dried amorphous SiO2, with strained, exposed Si and 1.4 free OH per nm², intact adsorbed PhSH, coverage 0.69 per nm²
functional: r2SCAN on r2SCAN+rVV10 geometries
remark: one small patch, and a learned potential made the glass; the surface is metastable, as it has a lower form
adsorption-induced vacuum level shift ΔE_vac (relative to the surface without adsorbate): -0.75 eV